Crystal & Case & Theory & Remark & Result \\
\hline
α-cristobalite SiO2(101) with 4.9 single silanols per nm² & band of the symmetric N-C stretch of CH3 bonded to N (mixed with the torsion of OH bonded to Si; the lower in wavenumber of 2 such; one mode per cell) at the reacting site after the step O-SiMe3* + SiH(NMe2)3 → O-SiH(NMe2)2* + SiMe3(NMe2) (earlier: SiMe3(NMe2) binds at O-H and loses NMe2 as HNMe2), 1.6 nm² cell & PBEsol & the product may have lower forms & mean length of the stretching bonds 1.466 Å \\
a-Si3N4 surface (4.3 NH2 nm⁻², 4.3 NH nm⁻²) & band of the antisymmetric N-H stretch of hydrogen-bonded NH2 bonded to Si (one mode per cell) at the reacting site before the step N-H* + Hf(NMe2)4 → N-Hf(NMe2)3* + HNMe2, 1.2 nm² cell & r²SCAN+rVV10 & one small patch, and a learned potential made the glass & mean length of the stretching bonds 1.007 Å; Cartesian force constant between the bond's two atoms (along the bond) 43.2 eV/Å²; hydrogen-bond length from H to N 2.13 Å \\
Ru(0001), with a quarter layer of O in hcp hollows (2×2) & band of the symmetric Ru-C stretch of CH bonded to two C and Ru (one mode per cell) at the reacting site after the step RuCp2 → Ru(C5H5)* + C5H5*, 1.0 nm² cell & rev-vdW-DF2 & another conformer than in r2SCAN+rVV10; the product may have lower forms & mean length of the stretching bonds 2.201 Å \\
hydroxylated monoclinic HfO2(-111), with 2.3 terminal OH and 2.3 bridging OH per nm² & band of the Hf-O stretch of OH bonded to two Hf (mixed with the bend of OH bonded to two Hf; the higher in wavenumber of 2 such; one mode per cell) at the reacting site after the step O-H* + HfCl4 → O-HfCl3* + HCl, 1.3 nm² cell & rev-vdW-DF2 & the product may have lower forms & mean length of the stretching bonds 2.059 Å \\
bare amorphous InGaZnO4 & band of the symmetric C-H stretch of CH3 bonded to Ga (one mode per cell) at the reacting site before the step AlMe2* → AlMe* + Me* (earlier: AlMe3 monomer dissociates at its bond to Me), 1.2 nm² cell & r²SCAN+rVV10 & one small patch, and a learned potential made the glass & mean length of the stretching bonds 1.092 Å; Cartesian force constant between the bond's two atoms (along the bond) 30.7 eV/Å² \\
Si(100)-(2×1) with coadsorbed OH and H (one pair per dimer, all OH along one edge of the dimer row) & band of the antisymmetric Mo-O stretch of O bonded to Mo (one mode per cell) at the reacting site before the step O-H* + O-MoO2Cl* → (O)2MoO2* + HCl (earlier: MoO2Cl2 binds at O-H and loses Cl as HCl), 1.2 nm² cell & PBEsol & another conformer than in r2SCAN+rVV10 & mean length of the stretching bonds 1.705 Å \\
bare (111)-oriented Cu & band of the C-C stretch of CH bonded to two C and Cu (mixed with the bend of CH bonded to two C and Cu; C-C stretch of CH bonded to two C; the higher in wavenumber of 2 such; one mode per cell) at the reacting site after the step RuCp2 → Ru(C5H5)* + C5H5*, 0.9 nm² cell & PBEsol & the product may have lower forms & mean length of the stretching bonds 1.435 Å \\